## H segregated at the fcc Rh Σ5 (310)[001] symmetric tilt GB, 1.09 solute atoms per nm²
DFT-r2SCAN results
remark: this method missed its lab check
most negative segregation energy among the sites, from the most stable site in bulk Rh (negative = attractive): -0.36 eV